First-principles data

compound	system	theory	remark	formation energy from bulk wurtzite (P63mc) and free H2O molecules at 0 K [meV per cation]	E_parent − E_wurtzite, wurtzite being P63mc [meV per cation]
freestanding ZnO thin film with (100) surfaces and 8 cation layers derived from the Fm-3m rocksalt structure	(2×2) cell, 4 H2O(ads)/36 Å² on each side	r²SCAN on r²SCAN+rVV10 geometries	not checked against measurements	124.1	203.3